PBE gives Ca2TiCrO6 (P4/mmm) (4 GPa) a density of states within about 0.2 eV of the Fermi level of 0.303 states/eV per atom, a spin polarisation near the Fermi level of 98.60 % and a largest spin moment on one atom of 1.810 μB.